formula, system, theory, remark, XPS chemical shift ΔEb of the O 1s level relative to its mean in the defect-free film [eV]
glassy InGaZnO4, "O atom (neighbours Ga at 1.79 Å (which has 4 O), Zn at 1.98 Å (3 O), In at 2.11 Å (6 O); 3.61 Å from the defect) at an O vacancy holding one H (charge -1; as H on metal; the missing O was bonded to 1 In, 1 Ga and 2 Zn; nearest metals Ga at 2.0 Å, In at 2.1 Å, Zn at 2.3 Å, Zn at 2.4 Å and In at 3.6 Å)", HSE06 ΔSCF on r²SCAN geometries, "not checked against measurements; a learned potential made the glass; it may ionize in a larger cell; metals trap two of the electrons, and in HSE06 such forms are almost never as stable as charge +1; without the cell's charged background, about 0.2 eV higher per unit of positive charge", -0.82